Q: What does the study of a defect (r²SCAN, against HSE06's band edges, with one trapped carrier's self-interaction removed) give for Al on Si's site in TiSi2O6 (C2/c)?
A: The defect's formation energy in mid-gap, under the growth that favours it is 0.98 eV and the defect's formation energy in mid-gap on its cheapest site, under the growth that favours it is 0.98 eV.

Q: What does r²SCAN+rVV10 give for a neutral Mo monovacancy in 2H-MoSe2 (Mo-rich)?
A: The formation energy is 6.08 eV.